We ran r²SCAN+rVV10 on the (20-1) surface plane of monoclinic Cs4CdSb4As10 (C2) and found that its γ_surf is 0.17 J/m².